{"formula": "Au (gold)", "sg": "Fm-3m", "case": "vanadium replacing gold at the intrinsic stacking fault on the (111) plane", "xc": "r2SCAN", "remark": "an electronic state is unsure", "magnetic moment of V at the site nearest the fault plane [μB]": 2.52, "magnetic moment of V far from the fault [μB]": 2.53}